Compound; Symmetry; System; Theory; Remark; Surface energy σ [J/m²]; expt.
Fe5 Mn1; P2/m; (100) face, 4.8 Å film; MEAM (force field); -; 2.3; -
TaC; F-43m; (110) surface, 10.1 Å film; PW91; doubtful: it includes the strain energy of another functional's geometry; 2.3; TaC (phase not stated): mean surface energy = 1.29 J/m² (1373 K)
As1 Cl1 In1 Li1; R3m; (11-20) face, 4.2 Å film; DFT-PBEsol; -; 0.4; -
Co1 Ni1 Si4; P4/mmm; (101) face, 9.3 Å film; PET-OMAD-S (machine-learned potential); -; 1.5; -